{"compound": "orthorhombic GeSiCSn", "space_group": "#24", "system": "+2% uniaxial strain along [010], other dimensions held", "method": "HSE06", "calculated min. direct gap [eV]": 1.441, "harmonic average of the effective mass of holes over crystal directions [mₑ]": 0.489, "elastic strain energy [meV/atom]": 4.258, "σ (uniaxial, tension positive) [GPa]": 3.846}
{"compound": "rhombohedral HgCaPH", "space_group": "#166", "method": "MACE-MPA-0+D3(BJ) (machine-learned potential)", "formation energy from the elements [eV per atom]": -0.51}
{"compound": "trigonal Al3Cu4PtNi2", "space_group": "#156", "method": "r2SCAN", "V/N [Å³/atom]": 13.8}
{"compound": "orthorhombic ZnCu2Au6", "space_group": "#69", "method": "HSE06", "remark": "doubtful: it relaxed to a cell whose proportions differ from the given one's by over 8%", "calculated E_g [eV]": 0.00}
{"compound": "tetragonal ScErP2O8", "space_group": "#119", "method": "PBEsol", "net magnetization [μB/atom]": 0.25}
{"compound": "Sr4CuAuSb2", "space_group": "P4/mmm", "method": "vdW-DF3-opt2", "elastic stiffness constant C33 [GPa]": 81.29, "elastic stiffness constant C44 [GPa]": 20.35, "ν_H": 0.250, "longitudinal wave velocity of the polycrystalline aggregate [km/s]": 3.478, "transverse acoustic velocity v_T in polycrystalline form [km/s]": 2.009, "elastic Debye temperature θ_D [K]": 214.9}
{"compound": "tetragonal MnCa2O3Br", "space_group": "#129", "method": "optB86b-vdW", "remark": "not the ground state", "DOS within ~0.4 eV of E_F [states/eV per atom]": 0.173, "spin polarization P close to the Fermi level [%]": 87.66, "maximum local spin moment [μB]": 3.460}
{"compound": "Mo2V2C3", "space_group": "R3m", "system": "at 8 GPa", "method": "r2SCAN", "lattice parameter a [angstrom]": 2.942, "length of lattice vector c [angstrom]": 28.66, "calculated density [g/cm³]": 7.647, "mean nearest-neighbour (NN) spacing [angstrom]": 2.063, "shortest bond length from V to its first coordination sphere [angstrom]": 1.997, "d_max from V to its first coordination shell [angstrom]": 2.088}
{"compound": "tetragonal RhZnTi4", "space_group": "#129", "system": "+1.5% uniaxial strain along [110]", "method": "r2SCAN", "lattice parameter a [angstrom]": 3.067, "length of lattice vector c [angstrom]": 20.11, "calculated density [g/cm³]": 6.319, "mean nearest-neighbour (NN) spacing [angstrom]": 2.699, "shortest bond length from Ti to its first coordination sphere [angstrom]": 2.668, "d_max from Ti to its first coordination shell [angstrom]": 3.484}
{"compound": "tetragonal Sc4SiGeO10", "space_group": "#119", "method": "HSE06", "calculated min. direct gap [eV]": 4.652}
{"compound": "BaSrRh2O6", "space_group": "P3m1", "system": "+3.6% biaxial strain in the (0001) plane", "method": "rSCAN", "DOS within ~0.2 eV of E_F [states/eV per atom]": 0.597}
{"compound": "trigonal NiPt2Ru3", "space_group": "#156", "method": "LDA", "DOS within ~0.2 eV of E_F [states/eV per atom]": 1.275}
{"compound": "monoclinic InTi2BaO6", "space_group": "#8", "method": "r2SCAN", "CBM effective mass [mₑ]": 1.35}
{"compound": "SrSb2O4", "space_group": "R-3m", "method": "HSE06+D3", "calculated min. direct gap [eV]": 3.499}
{"compound": "C4Cl4S3", "space_group": "P-1", "system": "-0.75% biaxial strain in the (001) plane", "method": "PBE0", "calculated min. direct gap [eV]": 4.035}
{"compound": "cubic Ni6Ti2B", "space_group": "#225", "method": "WC", "formation energy from the elements [eV per atom]": -0.38}